DFT results

α-cristobalite SiO2(101) with 4.9 single silanols per nm², band of the Si-O stretch of O bonded to Hf and Si (mixed with the Hf-O stretch of O bonded to Hf and Si; one mode per cell) at the reacting site after the step O-HfCl(OH)2* + H2O → O-Hf(OH)3* + HCl (earlier: HfCl4 binds at O-H and loses Cl as HCl, then H2O replaces the grafted group's Cl with OH, releasing HCl (twice)), 1.6 nm² cell by rev-vdW-DF2 (remark: such values missed their lab check in r2SCAN+rVV10; the product may have lower forms) => harmonic vibrational frequency 1017 cm⁻¹